Calculated properties

At the r²SCAN with HSE06 band edges level, Ti/c-BN (110) (remark: this method failed its lab check) shows an n-SBH of 3.36 eV and a p-SBH of 2.42 eV.
At the r²SCAN+rVV10 with HSE06 band edges level, the P2/c YTaO4 (010)/P2/c LuTaO4 (010) heterojunction shows a band offset VBM(YTaO4) − VBM(LuTaO4) of -0.07 eV and a band offset CBM(YTaO4) − CBM(LuTaO4) of -0.14 eV.
According to dielectric-dependent PBE0, the a-Si0.7Al0.3O1.85/GaN insulator-semiconductor interface (remark: a learned potential made the glass) has a calculated insulator bandgap Eg of 8.938 eV.
At the r²SCAN with HSE06 band edges level, a crystalline Cu3Mo electrode on a-ZrO2, interfacial oxygen 7 nm⁻² (remark: a learned potential made the glass; doubtful) shows a p-SBH of 3.138 eV.
According to r²SCAN+rVV10 with HSE06 band edges, Pm-3m RbGeI3(110) on Fm-3m SrCl2(110) has a band offset VBM(RbGeI3) − VBM(SrCl2) of 3.05 eV and a band offset CBM(RbGeI3) − CBM(SrCl2) of -3.23 eV.
According to a dielectric-dependent hybrid + SOC, SrSnxTi1−xO3 (x = 0.75)/KxNa1−xTaO3 (x = 0.5), (001) orientation, at the in-plane lattice constant of BaTiO3 (remark: this method failed a lab check: barrier for electrons) has a band offset CBM(K0.5Na0.5TaO3) − CBM(SrSn0.75Ti0.25O3) of -1.162 eV.
At the r²SCAN+rVV10 level, Hf(0001) on Nb2C(01−11) (anti-CdI2 structure) shows an interfacial separation of 2.28 angstrom.
According to r²SCAN+rVV10, P6/mmm LaZn5 (10-10) covered by P6_3/mcm Sc5Si3 (10-10) has a work of separation of 2.59 J/m², a shortest interatomic distance across the interface of 2.37 angstrom and a ΔΦ (Sc5Si3 relative to LaZn5) of -1.11 eV.
At the r²SCAN with HSE06 band edges level, Pd2B on AlN(000-1) (remark: this method failed its lab check) shows an n-SBH of 2.38 eV and a p-SBH of 3.23 eV.
According to r2SCAN, largely disordered Re3Y on amorphous Al2O3 with 2 O/nm² between them (remark: a learned potential made the glass) has a metal work function after separation from the dielectric of 3.170 eV and a rigid work of separation of 3.856 J/m².
At the r²SCAN+rVV10 with HSE06 band edges level, the Fm-3m BaO (100)/Pm-3m CsAu (100) heterojunction shows a band offset VBM(BaO) − VBM(CsAu) of 0.19 eV and a band offset CBM(BaO) − CBM(CsAu) of 2.35 eV.
At the r²SCAN+rVV10 level, P6_3/mmc MnTe (0001) covered by Pnma Ni2Si (101) (remark: this method failed a lab check: work of separation) shows a work of separation of 1.64 J/m².